Simulation summary

Calculations on SrPd2Hg (Fm-3m) with DFT-r2SCAN yield a magnetic moment of 0.00 μB per atom. Calculations on MgRuRhBi (F-43m) with DFT-r2SCAN yield a magnetic moment of 0.00 μB per atom. With r2SCAN+rVV10, we obtain for TlBiS3 (Pnma) a magnetic moment of 0.00 μB per atom. Calculations on Sr2CdWO6 (R-3) with DFT-r2SCAN yield a magnetic moment of 0.00 μB per atom. Calculations on Cs5CrP2H2 (P42/m) with r2SCAN+rVV10 yield a magnetic moment of 0.30 μB per atom. Calculations on PrHBr2 (P63/mmc) with DFT-PBE (remark: 4f moments left out) yield a magnetic moment of 0.00 μB per atom. Calculations on Gd2MnFe3 (R-3m) with DFT-r2SCAN yield a magnetic moment of 0.94 μB per atom. With optB86b-vdW, we obtain for tungstia (WO3) (R3c) a magnetic moment of 0.00 μB per atom. With r2SCAN+rVV10, we obtain for Cs2SiH2Br4 (P4/mmm) a magnetic moment of 0.00 μB per atom. Calculations on Tl2HgSnSe4 (I-42m) with HSEsol yield a magnetic moment of 0.00 μB per atom. Calculations on WRe2C (P-6m2) with DFT-r2SCAN yield a magnetic moment of 0.00 μB per atom. With DFT-PBE, we obtain for Co2BS4 (Fd-3m) a magnetic moment of 0.00 μB per atom. With DFT-PBE, we obtain for LaC4 (Pbam) a magnetic moment of 0.00 μB per atom. With r2SCAN+U, we obtain for MnTaO3F (P41) a magnetic moment of 0.00 μB per atom. Calculations on TiVRuGa (F-43m) with DFT-r2SCAN yield a magnetic moment of 0.59 μB per atom. With DFT-r2SCAN, we obtain for NaNO3 (Cc) a magnetic moment of 0.00 μB per atom. With DFT-PBE, we obtain for Mg3B5C (P-62m) a magnetic moment of 0.00 μB per atom. Calculations on silver indium ditelluride (AgInTe2) (Cmmm) with r2SCAN+rVV10 yield a magnetic moment of 0.00 μB per atom. With DFT-r2SCAN, we obtain for ThMn2AlGe (I4mm) a magnetic moment of 0.00 μB per atom. With DFT-r2SCAN, we obtain for NiPd6Zn2Tl (P4/nmm) a magnetic moment of 0.00 μB per atom. Calculations on Hf2N2S (P-3m1) with DFT-r2SCAN yield a magnetic moment of 0.00 μB per atom. Calculations on LuRuCdH6 (F-43m) with DFT-PBEsol yield a magnetic moment of 0.00 μB per atom. With DFT-PBE, we obtain for La2HfO5 (Cmcm) a magnetic moment of 0.00 μB per atom. Calculations on SrCu2P4 (I4/mmm) with DFT-r2SCAN yield a magnetic moment of 0.00 μB per atom.